crystal, space group, theory, bulk modulus [GPa]
Nb2InN, P63/mmc, r2SCAN, 163